First-principles data

Hf(NEtMe)4 adsorbed on a free sheet of graphene (coverage 0.77 per nm², intact) was studied in r²SCAN+rVV10, where its d_min(H_ads···C_surf), nonbonded equals 2.79 Å and its largest-magnitude change in Hf-N bond length on adsorption (signed) equals 0.017 Å.